gas-phase reaction AlMe2(nBu) → AlMe2 + nBu; PBE0-D3(BJ) (remark: not checked against measurements); BDE at 298 K 313.8 kJ mol⁻¹; ΔS of reaction at T = 298 K and p = 1 bar 194 J/(mol K)
amorphous oxide of Ga and Zn in the atomic ratio 1:1, O atom (bonded to 2 Ga and 1 Zn; 3.05 Å from the defect) at an O vacancy (charge 0; the missing O was bonded to 1 Ga and 3 Zn; nearest metals Zn at 1.5 Å, Ga at 1.7 Å, Zn at 1.8 Å, Zn at 2.5 Å and Ga at 3.3 Å); r²SCAN (remark: not checked against measurements; a learned potential made the glass; with the core hole its sign may differ); initial-state O 1s core-level binding energy shift relative to the O average in the defect-free film -0.15 eV; defect-induced initial-state shift in the O 1s binding energy of the same atom -0.18 eV
m-HfO$_2$, interstitial silver ($\mathrm{Ag_{i}}$), N↑ − N↓ equivalent to 0 μB at q = +3 and 1 μB at q = +2; HSE; ΔQ (+3/+2) 2.07 amu^½ Å; largest single-atom relaxation between charge states +3 and +2 0.12 Å
wet-etch step in which HF in water breaks the Ga-As bond of the GaAs cluster model Ga(OH)$_2$(H$_2$O)-AsH$_2$, 3 added explicit waters, c(etchant) = 1 mol/L, via initial addition of the new group to the metal; PBE0-D3(BJ)/SMD//B3LYP-D4 (remark: this method missed its lab check; includes the metal's uptake of water; the metal may hold too few waters); relative Gibbs energy of the post-reaction complex (25 °C, separated reactants as zero) -9.6 kJ mol⁻¹
polar Pca2₁ ZrO$_2$ containing Ba on 3.12% of cation sites together with compensating O-site vacancies on 1.56% of O sites, ε = -3% (biaxial), (111) film, Zr$_{31}$BaO$_{63}$ SQS supercell, uniform P reversal, oxygen moving across the cation planes via a Pbcm structure; GGA-PBEsol (remark: not checked against measurements); switching barrier E$_b$ 99.1 meV per formula unit; end-point energy difference of the switching path (final minus initial) at fixed dopant arrangement -8.6 meV per formula unit; c-axis spontaneous polarization, half the polarization change on switching 60.3 μC/cm²
MnP-type NiSi(010) with 7 F/nm² at its interface with another MnP-type NiSi(010), sequence from the lowest layer up, close-packed atomic rows parallel to each other; r2SCAN + Landauer transport (remark: this method missed its lab check on sharp joins of pure metals; an idealized interface; a lower structure may exist); area-normalized resistance 2.27 fΩ m²; electron reflection coefficient R (mean) 55.8 %; Landauer conductance per unit cross-sectional area 0.2462 ×10¹⁵ S/m²
the gas-phase ligand exchange SiCl4 + SiH4 → SiHCl3 + SiH3Cl; ωB97M-V//ωB97X-D3(BJ) (remark: not checked against measurements); ΔH‡ (298 K, singlet path, vs. separated reactants) 188.5 kJ mol⁻¹
amorphous 5:1:6 indium-gallium-zinc oxide, O atom (neighbours Zn at 1.91 Å (which has 4 O), Zn at 1.98 Å (4 O), In at 2.10 Å (4 O); 1.74 Å from the defect) at an O vacancy (charge +2; the missing O was bonded to 2 In and 2 Zn; nearest metals In at 2.2 Å, Zn at 2.2 Å, Zn at 2.2 Å, In at 2.3 Å and Zn at 3.6 Å); r2SCAN with a full core hole (remark: such values missed their lab check; a learned potential made the glass; includes a lasting rearrangement of the glass); O K-edge XAS onset shift vs. the same atom in the defect-free structure -0.27 eV; shift in the center of gravity of the O K-edge absorption relative to the same atom without the defect -0.41 eV
Ta$_2$N (#164), r2SCAN-optimized geometry; r2SCAN + Boltzmann transport with a constant mean free path (remark: this method missed its lab check); apparent charge-carrier density from the modulus of the mean Hall constant at 295 K 6.03 ×10²² cm⁻³; μ$_H$/λ at 295 K (mean free path λ in nm) 1.07 cm2/V·s
amorphous-phase InGaZnO$_4$, Zn atom (bonded to 4 O; 3.31 Å from the defect) at interstitial H (charge +1; as a hydroxyl; nearest metals Ga at 2.3 Å, Ga at 2.4 Å, Zn at 2.6 Å, Zn at 2.6 Å and Ga at 2.9 Å); LAK on r2SCAN geometries (remark: such values missed their lab check; a learned potential made the glass); ⁶⁷Zn quadrupolar coupling constant C_Q -13.5 MHz
isolated system of one neutral lithium atom and one neutral zirconium atom, lowest electronic state found, unrestricted calculation; scalar-relativistic r2SCAN; total spin squared ⟨S²⟩ at an interatomic distance of 0.1 Å 8.75; total spin squared ⟨S²⟩ at an interatomic distance of 0.125 Å 8.75; total spin squared ⟨S²⟩ at an interatomic distance of 0.15 Å 8.75; total spin squared ⟨S²⟩ at an interatomic distance of 0.2 Å 8.75; total spin squared ⟨S²⟩ at an interatomic distance of 0.25 Å 8.75; total spin squared ⟨S²⟩ at an interatomic distance of 0.3 Å 8.75
single adsorbed chromium atom on bare (0001)-oriented theta-TaN terminated by its tantalum plane; transition-state theory on r2SCAN+rVV10 with rev-vdW-DF2's prefactor (remark: this method missed its lab check on barriers; the program warned about an electronic state; the slab's magnetism may be an artefact; only a scale, as the barrier is under 3 kT); per-path rate constant for hopping in the lowest-barrier direction at 250 °C 2.4e+11 s⁻¹; per-path rate constant for hopping in the lowest-barrier direction at 400 °C 3.8e+11 s⁻¹
Si$_{0.5}$Ge$_{0.5}$(100)-(2×1), with one Cl on each dimer atom, etch step (*Ge)(*Si)SiCl2 + H(g) → (*Ge)SiHCl2 + *Si• (H• breaking the Si-Si back bond; once the site has reacted with 1 Cl2), A = 1.22 nm² per surface cell; r2SCAN+rVV10 (remark: not checked against measurements; includes the strain of a crowded layer; one random arrangement of the alloy; other bonds change too); reaction energy ΔE$_r$ from the isolated reactants to the product -1.91 eV
sinoite (Si$_2$N$_2$O), silicon-site vacancy (VSi), μ$_{tot}$(q = 0) = 0 μB, μ$_{tot}$(q = -1) = 1 μB, q = 0 in a metastable atomic configuration; r²SCAN (remark: a lower electronic state was found; one charge is never the lowest (negative U); such values missed their lab check); E$_{rel}$ (q = 0, from the q = -1 geometry) 0.79 eV; S (q = 0, from the q = -1 geometry) 17; effective vibrational energy ħΩ of the charge 0 state along the 0/-1 configuration coordinate 37 meV; E$_{rel}$ (q = -1, from the q = 0 geometry) 0.61 eV; S (q = -1, from the q = 0 geometry) 7.7; effective vibrational energy ħΩ of the charge -1 state along the 0/-1 configuration coordinate 63 meV
bromellite (BeO), zinc substituting for beryllium (ZnBe), q = -2, w/o free-carrier scattering, directional avg.; HSE06 (partly with r2SCAN force constants) + T-matrix and Boltzmann transport (remark: the same calculation in r2SCAN missed its lab check on dopants that give free carriers; the defect's scattering is probably a little low); defect concentration giving Δκ$_L$/κ$_L$,0 = −10% at 300 K 3.1e+18 per cm³; defect concentration giving Δκ$_L$/κ$_L$,0 = −50% at 300 K 3.4e+19 per cm³
cyclo[CH(SiH)CHCHCHCH] adsorbed on Ru/Si-terminated CsCl-type RuSi(110); rev-vdW-DF2; net adsorbate charge (Bader partitioning of the electron density) 0.02 e; Δφ on adsorption at 0.97 nm² per adsorbate -0.81 eV; highest harmonic wavenumber of the adsorbate 3101 cm-1